{"formula": "pristine am-InGaZnO4 surface", "case": "surface Zn atom (bonded to 3 O, and to Cl of the adsorbate; 1.7 Å below the adsorbate-free surface's top heavy atom) beside reacted SiH2Cl2 (split into ClH2Si (on O and Zn) and Cl (on Ga)), adsorbed at a surface density of 0.86 × 10¹⁴ per cm²", "xc": "r²SCAN ΔSCF on r²SCAN+rVV10 geometries", "remark": "its lab check passed, but had no case like this; one small patch, and a learned potential made the glass; other products may be lower", "Zn 2p3/2 BE shift from the substrate signal [eV]": 0.51, "Zn 2p3/2 initial-state shift vs. the substrate line [eV]": 0.42, "final-state relaxation term in BE(Zn 2p3/2) − BE(substrate Zn 2p3/2) [eV]": 0.09}